First-principles data

formula & symmetry & system & functional & remark & substitutional energy [eV] \\
\hline
Cr23C6 & Fm-3m & Sc substituting for Cr (12-fold site), 1 in 23 & DFT (PBEsol) & - & 0.46 \\
ferroelectric NbLiO$_{3}$ & R3c & substitutional sulfur on the oxygen site, on 1 of 24 sublattice sites & HSE06 hybrid DFT & doubtful: the cell isn't fully relaxed & 4.13 \\
A15 SnV$_{3}$ & - & substitutional antimony on the tin site, on 1 of 8 sublattice sites & TM & doubtful: it includes the strain energy of another functional's geometry & -0.67 \\
ZrPdAg & P4/nmm & V substituting for Zr, 1 in 8 & HSE06 hybrid DFT & doubtful: it includes the strain energy of another functional's geometry & 1.16 \\
PtCuAl & P-3m1 & Pd substituting for Pt, 1 in 12 & OFR2 & doubtful: it includes the strain energy of another functional's geometry & 0.29 \\
MoTaSi & P$\bar{6}$2m & substitutional arsenic on the silicon site (6-fold site), on 1 of 9 sublattice sites & r2SCAN+SOC & doubtful: it includes the strain energy of another functional's geometry & 0.70 \\
CuAuLaCa & F$\bar{4}$3m & substitutional europium on the calcium site, on 1 of 8 sublattice sites & DFT (PBEsol) & - & 0.00 \\
γ-MoC & P$\bar{6}$m2 & substitutional indium on the molybdenum site, on 1 of 18 sublattice sites & HSE06 hybrid DFT & - & 5.69 \\
Mo$_{4}$W$_{3}$Ta & Pmmm & substitutional vanadium on the molybdenum site (next to 8 W), on 1 of 16 sublattice sites & SevenNet-0 (machine-learned potential) & - & -0.22 \\
Ga$_{4}$PdIr$_{3}$Y$_{2}$ & C222 & substitutional ruthenium on the iridium site (4-fold site), on 1 of 9 sublattice sites & MACE-MPA-0 (machine-learned potential) & - & 0.66 \\
NaFeSO4F & P-1 & Se substituting for O (site 4 of 4), 1 in 16 & r2SCAN+rVV10 & - & 3.74 \\
auricupride (Cu$_{3}$Au) & - & substitutional gallium on the copper site, on 1 of 24 sublattice sites & DFT (PBEsol) & - & -0.38 \\
Al$_{3}$ZnRu$_{2}$ & P4/mmm & substitutional magnesium on the zinc site, on 1 of 4 sublattice sites & AM05 & doubtful: it includes the strain energy of another functional's geometry & 0.46 \\
SiSe$_{2}$ & P2$_{1}$/c & substitutional palladium on the silicon site (site 2 of 2), on 1 of 8 sublattice sites & DFT (PBEsol) & doubtful: it includes the strain energy of another functional's geometry & 1.89 \\
KH2CoPO5 & Pmn21 & Si substituting for P, 1 in 4 & r2SCAN meta-GGA & doubtful & 0.26 \\
Al$_{4}$Ga$_{3}$CuCa$_{2}$ & C222 & substitutional mercury on the gallium site (5-fold site), on 1 of 9 sublattice sites & r2SCAN+SOC & doubtful: it includes the strain energy of another functional's geometry & -0.07 \\